Calculated properties

- CdZn5S5Se [P3m1, No. 156]: GGA-PBEsol lowest optical phonon at the zone centre (negative if imaginary) 33.64 cm⁻¹
- Na2LiRhCl6 [R3, No. 146], +1.6% uniaxial strain parallel to [0001]: DD-r²SCANH calculated smallest direct gap 5.682 eV
- Pb3MoO6 [R-3, No. 148]: GGA-PBEsol lowest optical phonon at the zone centre (negative if imaginary) -56.14 cm⁻¹
- AuO2F6 [P-1], at 3 GPa: vdW-DF-C09 magnetic moment 0.11 μB per atom
- Cs2Li4PSb [Pmm2, No. 25]: HSEsol+SOC calculated smallest direct gap 1.244 eV, hole mass (harmonic mean over directions) 0.397 m_e, shear modulus (Hill average) 11.67 GPa, Young's modulus (Hill average) 29.26 GPa, Poisson's ratio (Hill average) 0.253, longitudinal speed of sound in a polycrystal 3.232 km/s
- Hf4ZnN2S [P-6m2, No. 187]: MACE-MPA-0 (machine-learned potential) (remark: without LO-TO splitting) highest zone-center phonon 410 cm⁻¹
- TaRu7 [P-6m2]: GGA-PBEsol elastic constant C33 626.8 GPa, elastic constant C44 91.18 GPa, Poisson's ratio (Hill average) 0.310, longitudinal speed of sound in a polycrystal 6.138 km/s, transverse speed of sound in a polycrystal 3.221 km/s, elastic Debye temperature 446.6 K
- MgTiZn [P4/nmm]: HSE06 density of states within about 0.2 eV of the Fermi level 0.459 states/eV per atom